Simulation summary

When Lu4HfGe3O14 in R-3m is calculated with DFT (r2SCAN), the calculated energy gap is 4.02 eV.
We ran hybrid DFT (HSE06) on Cu3Ga2IrO6 in P63/mcm and found that its calculated energy gap is 2.34 eV.